Calculated properties

crystal, symmetry, system, theory, remark, result
tungsten carbide (WC), "P-6m2, No. 187", "WC-type, uniaxial compression along [10-10], other stress components relaxed", r²SCAN, -, ε_trans along [-12-10] at ε_axial = −12% 5.8 %; ε_trans along [-12-10] at ε_axial = −14% 7.5 %
palladium monosilicide (PdSi), "Pnma, No. 62", "isostructural with MnP, axes chosen so that b < a < c, pulled parallel to [001], only the axial stress nonzero", r²SCAN, -, strain perpendicular to both the pulling direction and [100] at 1% axial extension -0.8 %; strain perpendicular to both the pulling direction and [100] at 2.5% axial extension -2.0 %; strain perpendicular to both the pulling direction and [100] at 5% axial extension -4.5 %; strain perpendicular to both the pulling direction and [100] at 7.5% axial extension -6.1 %; strain perpendicular to both the pulling direction and [100] at 10% axial extension -7.6 %; strain perpendicular to both the pulling direction and [100] at 12.5% axial extension -9.1 %
InAs, F-43m, "under a constant hydrostatic pressure of 4 GPa, in tension along [100], other stresses relaxed, stress and strain counted from the hydrostatic state", r²SCAN, -, strain perpendicular to both the pulling direction and [010] at 15% axial extension -4.9 %; strain perpendicular to both the pulling direction and [010] at 17.5% axial extension -5.5 %; strain perpendicular to both the pulling direction and [010] at 20% axial extension -6.1 %
aluminum nitride (AlN), "F-43m, No. 216", "tensile axis ∥ [100], all other σij = 0", r²SCAN, -, lateral strain ε_lat parallel to [010] at 15% axial extension -3.6 %; lateral strain ε_lat parallel to [010] at 17.5% axial extension -3.9 %; lateral strain ε_lat parallel to [010] at 20% axial extension -4.2 %
CoAl, Pm-3m, "in compression along [100], other stresses relaxed", r²SCAN, "run without spin, though a magnetic state lies lower at the highest stress; past the first instability in r2SCAN", ε_trans along [010] at ε_axial = −20% 7.1 %; ε_trans along [010] at ε_axial = −22% 9.2 %; ε_trans along [010] at ε_axial = −24% 11.0 %; ε_trans along [010] at ε_axial = −26% 12.6 %; ε_trans along [010] at ε_axial = −28% 14.7 %; ε_trans along [010] at ε_axial = −30% 16.3 %
molybdenum (Mo), "Im-3m, No. 229", "ordered alloy with Bi substituting for 1 of 16 Mo atoms, charge-neutral Mo₁₅Bi cell with Pm-3m symmetry, uniaxial tensile loading along [100], all other stress components relaxed to zero", r²SCAN, -, strain perpendicular to both the pulling direction and [010] at 1% axial extension -0.3 %; strain perpendicular to both the pulling direction and [010] at 2.5% axial extension -0.7 %; strain perpendicular to both the pulling direction and [010] at 5% axial extension -1.4 %; strain perpendicular to both the pulling direction and [010] at 7.5% axial extension -2.2 %; strain perpendicular to both the pulling direction and [010] at 10% axial extension -2.9 %; strain perpendicular to both the pulling direction and [010] at 12.5% axial extension -3.8 %
ruthenium (Ru), "Fm-3m, No. 225", "under uniaxial compression along [111], all other stress components relaxed", r²SCAN, past the first instability in r2SCAN, transverse strain ε⊥ orthogonal to [1-10] and the load under an applied compressive strain of 16% 7.6 %
GaSb, F-43m, "under a constant hydrostatic tension of 2 GPa, in tension along [111], other stresses relaxed, stress and strain counted from the hydrostatic state", r²SCAN, -, strain perpendicular to both the pulling direction and [1-10] at 1% axial extension -0.1 %; strain perpendicular to both the pulling direction and [1-10] at 2.5% axial extension -0.3 %; strain perpendicular to both the pulling direction and [1-10] at 5% axial extension -0.6 %; strain perpendicular to both the pulling direction and [1-10] at 7.5% axial extension -0.7 %; strain perpendicular to both the pulling direction and [1-10] at 10% axial extension -0.9 %; strain perpendicular to both the pulling direction and [1-10] at 12.5% axial extension -0.9 %
magnesium fluoride (MgF₂), "P4₂/mnm, No. 136", "rutile type, tensile loading in the [110] direction, transverse and shear stresses relaxed", r²SCAN, past the first instability in r2SCAN, lateral strain ε_lat parallel to [001] at 10% axial extension -2.1 %; lateral strain ε_lat parallel to [001] at 12.5% axial extension -2.4 %; lateral strain ε_lat parallel to [001] at 15% axial extension -2.6 %; lateral strain ε_lat parallel to [001] at 17.5% axial extension -2.7 %
silica (SiO₂), "P4₁2₁2, No. 92", "tetragonal α-cristobalite, [110] tension, other five stress components relaxed", r²SCAN, the structure may change to another form before the highest stress; past the first instability in r2SCAN, strain perpendicular to both the pulling direction and [001] at 22.5% axial extension -1.1 %; strain perpendicular to both the pulling direction and [001] at 25% axial extension -2.0 %; strain perpendicular to both the pulling direction and [001] at 27.5% axial extension -2.8 %; strain perpendicular to both the pulling direction and [001] at 30% axial extension -3.5 %; strain perpendicular to both the pulling direction and [001] at 32.5% axial extension -4.2 %; strain perpendicular to both the pulling direction and [001] at 35% axial extension -4.8 %
tantalum trialuminide (TaAl₃), "I4/mmm, No. 139", "tI8 D0₂₂, stretched along [111] under uniaxial stress", r²SCAN, -, strain perpendicular to both the pulling direction and [1-10] at 1% axial extension -0.2 %; strain perpendicular to both the pulling direction and [1-10] at 2.5% axial extension -0.5 %; strain perpendicular to both the pulling direction and [1-10] at 5% axial extension -1.0 %; strain perpendicular to both the pulling direction and [1-10] at 7.5% axial extension -1.5 %; strain perpendicular to both the pulling direction and [1-10] at 10% axial extension -2.0 %; strain perpendicular to both the pulling direction and [1-10] at 12.5% axial extension -2.6 %
ZnS, F-43m, "in tension along [100], other stresses relaxed", r²SCAN, -, strain perpendicular to both the pulling direction and [010] at 30% axial extension -7.2 %